Task: estimate the r2SCAN+rVV10 shifted to the HSE06 gap result for WMo₃Te₄Se₄ [P3m1].
Answer: n∞ 3.83, electronic part of the relative permittivity (εel) 14.7, refractive index at 589 nm 4.64, optical birefringence (λ → ∞) 0.804, optical birefringence at 589 nm 1.057 and direct-transition absorption onset at α = 1 × 10⁴ cm⁻¹ 1.44 eV

Task: estimate the r2SCAN+rVV10 shifted to the HSE06 gap result for CsAgScCl6 [C2].
Answer: n∞ 1.82, electronic part of the relative permittivity (εel) 3.33, refractive index at 589 nm 1.95, optical birefringence (λ → ∞) 0.241, optical birefringence at 589 nm 0.592 and direct-transition absorption onset at α = 1 × 10⁴ cm⁻¹ 1.87 eV

Task: estimate the r2SCAN+rVV10 shifted to the HSE06 gap result for SrIn₄S₇ [Pmmn].
Answer: n∞ 2.42, electronic part of the relative permittivity (εel) 5.88, refractive index at 589 nm 2.59, optical birefringence (λ → ∞) 0.096, optical birefringence at 589 nm 0.107 and direct-transition absorption onset at α = 1 × 10⁴ cm⁻¹ 2.95 eV

Q: What does r2SCAN+rVV10 shifted to the HSE06 gap give for RbBaMnS₄ [P2₁/m]?
A: The n∞ is 2.53, the electronic part of the relative permittivity (εel) is 6.38, the refractive index at 589 nm is 2.54, the optical birefringence (λ → ∞) is 0.274, the optical birefringence at 589 nm is 0.447 and the direct-transition absorption onset at α = 1 × 10⁴ cm⁻¹ is 1.43 eV.